DFT results

With DFT-HSE06, we obtain for Cd₄SSe₃(010) in C2/m, no. 12 (3.9 Å thin film) an ionization potential of 5.79 eV.
With DFT-r2SCAN, we obtain for NaKPH(112̄0) in P3m1, no. 156 (12.4 Å thin film) a calculated direct gap Eg,dir of 1.418 eV.